Simulation summary

We ran HSE06 on r²SCAN geometries on an In atom (with a share of the trapped electrons; neighbours O at 2.04, 2.10 and 2.10 Å; nearest metal Zn at 2.79 Å; 1.73 Å from the defect) at an O vacancy (charge 0; the missing O was bonded to 2 In and 1 Ga; nearest metals In at 1.7 Å, Ga at 1.7 Å, In at 1.8 Å, Zn at 3.4 Å and In at 3.8 Å) in a-InGaZnO₄ (low density, 4.75 g/cc) (remark: such values missed their lab check, which had only other elements; a learned potential made the glass) and found that its ¹¹⁵In C_Q is 245 MHz and its asymmetry parameter η of the electric field gradient tensor is 0.33.